Simulation summary

crystal; case; theory; In–P(leaving group) Wiberg bond index; partial charge on the central In from IAO population analysis [e]; IAO charge on the leaving P [e]
intermediate in the aqueous cleavage of the In-P bond of In(OH)₂(H₂O)-PH₂ (a cluster model of InP) by acid hydrolysis with H₃O⁺; "no further explicit waters, etchant at 1 mol/L, hydrolysis; at this point: with the bond whole and no new group other than water on the metal"; ωB97M-V/SMD//B3LYP-D4; 0.57; 1.52; 0.23